First-principles data

compound, system, functional, remark, result
5-cation-layer free-standing R3 HfO₂(111) slab, "indexed on a 5.1 × 5.1 × 5.1 Å cell, at +1.5% biaxial strain, bare, faces named by its polarization as cut", r2SCAN+rVV10, not checked against measurements, "parent-crystal energy at the film's strain, referenced to the bulk monoclinic P21/c phase at zero strain 206.3 meV per cation"
CH₃CH₂CH₂CH₃* on Ru(10-11), -, optB88-vdW//rev-vdW-DF2, the same calculation in rev-vdW-DF2 missed its lab check, E_ads (negative if bound) -0.66 eV; formation energy referenced to gas-phase CH₄ and H₂ 1.30 eV
amorphous In-Ga-Zn oxide (In:Ga:Zn = 2:2:1), "O atom (bonded to 2 In and 2 Zn at 1.92 to 2.30 Å), defect-free, quenched sample 8", LAK on r2SCAN geometries, such values missed their lab check; a learned potential made the glass, C_Q (e²qQ/h) of ¹⁷O 2.39 MHz
β-Ga₂O₃, "P atom occupying an O lattice site, 3-fold O site (bonded to 2 tetrahedral Ga), q = +1, off-site P, without phonon–carrier scattering, defect density 1e20 cm⁻³, lattice constants a > c > b", PBEsol (partly with r2SCAN force constants) + T-matrix and Boltzmann transport, the same calculation in r2SCAN missed its lab check on dopants that give free carriers; the defect's scattering is probably a little low, "κph (∥ a, 300 K) 10.6 W/(m K); lattice thermal conductivity along the b axis at 300 K 16.3 W/(m K); lattice contribution to the thermal conductivity normal to both the a and b axes at 300 K 13.7 W/(m K)"